Calculated properties

When an Ag_Si center in silicon (charge +1, spin 1, about Cs symmetry, nucleus: Si with 4 Si at 2.34 to 2.38 Å, 6.09 Å from the atom with the most spin) is calculated with DD-PBE0 on HSE06 geometries (remark: the ground state is unsure), the ∫(ρ↑ − ρ↓) dV over the atom's Voronoi cell is 0.018 electrons.
When an Ir_Si center in zinc-blende Si0.5Ge0.5 in F-43m, cubic (an ordered alloy, charge 0, spin 1/2, about C3v symmetry, nucleus: Si with 4 Ge at 2.40 Å, 6.9 Å from the atom with the most spin, mean of 3 alike) is calculated with HSE06, the ∫(ρ↑ − ρ↓) dV over the atom's Voronoi cell is 0.003 electrons and the p contribution to the site's PAW-sphere spin magnetisation is 0.001 electrons.
When Hf on Si's site next to S on O's site in α-quartz SiO2 in P3221 (charge +3, spin 1/2, about C1 symmetry, nucleus: S with 1 O at 1.58 Å and 1 Si at 2.34 Å, part of the defect and with the most spin) is calculated with r2SCAN on HSE06 geometries, the ∫(ρ↑ − ρ↓) dV over the atom's Voronoi cell is 0.704 electrons.
When interstitial Mo in alpha-Al2O3 in R-3c (charge +1, spin 1/2, about Ci symmetry, nucleus: Mo with 6 O at 2.12 to 2.14 Å and 2 Al at 2.26 Å, part of the defect and with the most spin) is calculated with DD-PBE0 on HSE06 geometries, the ∫(ρ↑ − ρ↓) dV over the atom's Voronoi cell is 0.769 electrons.
When an Au_Zr center in monoclinic zirconium dioxide (charge +2, spin 1/2, about C1 symmetry, nucleus: Au with 6 O at 1.96 to 2.07 Å, part of the defect, 2.89 Å from the atom with the most spin) is calculated with PBEsol on HSE06 geometries, the ∫(ρ↑ − ρ↓) dV over the atom's Voronoi cell is -0.004 electrons.
We ran PBEsol on HSE06 geometries on F on O's site next to W on Hf's site in HfZrO4 in Pc (polar orthorhombic phase, Hf and Zr in alternate (001) planes, charge -1, spin 1, on the O site with 2 Hf and 1 Zr at a mean 2.11 Å, about C1 symmetry, nucleus: F with 1 Zr at 2.29 Å, 1 Hf at 2.30 Å, 1 W at 2.32 Å and 2 O at 2.52 to 2.58 Å, part of the defect, 2.32 Å from the atom with the most spin) and found that its ∫(ρ↑ − ρ↓) dV over the atom's Voronoi cell is 0.044 electrons.
When the W_Hf-H_i associate in baddeleyite-type hafnia (charge +1, spin 1, about C1 symmetry, nucleus: W with 7 O at 2.01 to 2.19 Å, part of the defect and with the most spin) is calculated with r2SCAN on HSE06 geometries, the ∫(ρ↑ − ρ↓) dV over the atom's Voronoi cell is 1.490 electrons.
When the P_Si-v_C associate in 3C-silicon carbide in F-43m, cubic (3C polytype, charge 0, spin 1/2, about Cs symmetry, nucleus: Si with 4 C at 1.88 to 1.89 Å, 3.05 Å from the atom with the most spin, mean of 2 alike) is calculated with PBEsol on HSE06 geometries (remark: another electronic state than HSE06's), the ∫(ρ↑ − ρ↓) dV over the atom's Voronoi cell is 0.007 electrons.
When interstitial Rh in beta-Si3N4 in P63/m (charge +1, spin 1, about S6 symmetry, nucleus: Si with 4 N at 1.72 to 1.76 Å, 3.47 Å from the atom with the most spin, mean of 6 alike) is calculated with PBEsol on HSE06 geometries, the ∫(ρ↑ − ρ↓) dV over the atom's Voronoi cell is 0.003 electrons.
When the Al_La-F_O associate in hexagonal lanthana in P-3m1, trigonal (charge 0, spin 1/2, on the O site with 6 La at a mean 2.73 Å, about C1 symmetry, nucleus: La with 7 O at 2.33 to 2.74 Å, 3.86 Å from the atom with the most spin) is calculated with PBEsol on HSE06 geometries (remark: the cell is far too small for this state), the ∫(ρ↑ − ρ↓) dV over the atom's Voronoi cell is 0.008 electrons.
When the S_As-v_Ga associate in gallium(III) arsenide (charge -1, spin 1/2, about Cs symmetry, nucleus: As with 4 Ga at 2.45 to 2.47 Å, 4.17 Å from the atom with the most spin, mean of 2 alike) is calculated with PBEsol on HSE06 geometries, the ∫(ρ↑ − ρ↓) dV over the atom's Voronoi cell is 0.021 electrons.
We ran r2SCAN on HSE06 geometries on the F_O-In_Sn associate in tetragonal rutile stannic oxide (charge +1, spin 1/2, about Cs symmetry, nucleus: Sn with 6 O at 2.05 to 2.08 Å, 4.87 Å from the atom with the most spin, mean of 2 alike) and found that its ∫(ρ↑ − ρ↓) dV over the atom's Voronoi cell is 0.000 electrons.